r2SCAN predicts that yttrium monocarbide (YC) (C2/m, #12) has a volume of 19.7 Å³ per atom. r2SCAN+rVV10 predicts that ScSbSe<sub>3</sub> (Pnma, #62) has a formation energy of -1.13 eV per atom. r2SCAN predicts that the (1 0 3) surface of calcium nickel nitride (CaNiN) (P4<sub>2</sub>/mmc, #131) (non-spin-polarized) has a surface energy of 1.54 J/m². HSE06 gives MoB<sub>2</sub>S<sub>4</sub> (R3m, #160) a calculated least direct gap of 2.47 eV. r2SCAN gives the (1 2 1) surface of gallium(II) oxide (GaO) (Imm2, #44) a surface energy of 1.14 J/m². DD-r2SCANH with spin-orbit coupling predicts that OsN<sub>3</sub>F<sub>2</sub> (P-1, #2) has an excess of the least direct gap over the band gap by DD-r2SCANH of 0.05 eV. strained cells' levels (r2SCAN, without spin-orbit coupling) gives CdInAsS (R3m, #160) an electrons' deformation potential of 5.1 eV. r2SCAN gives the NaCuSiS<sub>3</sub> (1 1 -1) surface (Cc, #9) a surface energy of 0.38 J/m².